Computed values

MACE-MPA-0 (machine-learned potential) gives Li$_{Cu}$ in lanthanum nickel copper arsenide (La$_2$Ni$_3$CuAs$_4$) (P$\bar{4}$m2) (1 out of 4) a substitution energy E$_{sub}$ of -0.73 eV.

LDA gives I$_{Te}$ (5-fold site) in Sc$_4$Te$_4$Se (C2/m) (1 out of 12) (remark: doubtful: it includes the strain energy of another functional's geometry) a substitution energy E$_{sub}$ of 0.05 eV.

optPBE-vdW gives Li$_{Pb}$ in PbBiO$_2$F (P2$_1$/m) (1 out of 6) (remark: doubtful: it includes the strain energy of another functional's geometry) a substitution energy E$_{sub}$ of 0.19 eV.

PET-MAD-S 1.6 (machine-learned potential) gives Bi at the Zn position in stannite-type Cu2ZnGeS4 (1 out of 4) a substitution energy E$_{sub}$ of 2.83 eV.

r²SCAN gives Mn$_{Ir}$ (site 1 of 2) in Ru-Ir-Co compound RuIr$_2$Co (I$\bar{4}$m2) (1 out of 16) (remark: doubtful: it includes the strain energy of another functional's geometry) a substitution energy E$_{sub}$ of -1.17 eV.

HSE06 predicts that I$_{Te}$ (site 1 of 2) in Sc$_4$AsTe$_3$ (I4/mmm) (1 out of 12) has a substitution energy E$_{sub}$ of 1.46 eV.

HSE06 predicts that Hg substituting for In in YInO3 (Pnma) (1 in 8) has a substitution energy E$_{sub}$ of 5.08 eV.

HSE06 predicts that Cd substituting for Ag (site 3 of 3) in Ag6Zn6Sn (C2/m) (1 in 12) has a substitution energy E$_{sub}$ of 0.02 eV.

r²SCAN predicts that Bi substituting for Te (next to 3 Pb and 3 Sn) in MgPb3Sn2Te6 (P-1) (1 in 18) has a substitution energy E$_{sub}$ of 1.33 eV.

HSE06 gives Sr substituting for Rb (6-fold site) in Rb3RhH6 (Fm-3m) (1 in 12) (remark: doubtful: it includes the strain energy of another functional's geometry) a substitution energy E$_{sub}$ of 1.08 eV.

PET-MAD-S 1.6 (machine-learned potential) predicts that P$_{Si}$ (site 5 of 5) in Sn$_5$Ge$_2$Si$_5$ (P3m1) (1 out of 15) has a substitution energy E$_{sub}$ of 0.41 eV.

r²SCAN predicts that Ba$_{Rb}$ (site 1 of 2) in rubidium indium bismuth bromide (Rb$_2$InBiBr$_6$) (R3) (1 out of 6) has a substitution energy E$_{sub}$ of -0.53 eV.

r²SCAN gives Bi$_{Se}$ in GeSe$_2$ (I$\bar{4}$2d) (1 out of 32) a substitution energy E$_{sub}$ of 1.22 eV.

MACE-MPA-0 (machine-learned potential) predicts that Ni$_{Cu}$ (6-fold site) in cobalt copper sulfide (Co$_3$Cu$_3$S$_8$) (R$\bar{3}$m) (1 out of 6) has a substitution energy E$_{sub}$ of -1.19 eV.

r²SCAN predicts that strontium substituting for francium in Fr2 Pd3 Te4 (Fmmm, no. 69) (1 out of 8) has a substitution energy E$_{sub}$ of 0.32 eV.

SG4 predicts that I$_{Se}$ in Zr$_3$S$_5$Se (P1) (1 out of 4) (remark: doubtful: it includes the strain energy of another functional's geometry) has a substitution energy E$_{sub}$ of 0.02 eV.